GGA-PBEsol gives silver on the Al sublattice at the Σ3 (112)[1-10] symmetric tilt grain boundary in RuAl with the CsCl structure (1.15 solute atoms per nm²) (remark: not checked against measurements; a lower, rearranged form isn't counted) an E_seg at the most stable site vs. the same site type in bulk RuAl (negative if bound) of -0.58 eV.